Calculated properties

At the PET-MAD-S 1.6 (machine-learned potential) level, BeLiAgGeS₄ (space group I4̄, no. 82) shows a C44 of 27.25 GPa, an isotropic Poisson ratio (VRH) of 0.303, a polycrystalline longitudinal elastic wave velocity vl of 5.180 km s⁻¹, a transverse sound velocity vt of the polycrystalline aggregate of 2.753 km s⁻¹ and a θD from the mean sound velocity of 343.0 K. At the r2SCAN level, CoRh₂Zn (space group P4/mmm, no. 123) shows an isotropic Poisson ratio (VRH) of 0.311, a polycrystalline longitudinal elastic wave velocity vl of 5.629 km s⁻¹, a transverse sound velocity vt of the polycrystalline aggregate of 2.950 km s⁻¹ and a θD from the mean sound velocity of 415.9 K.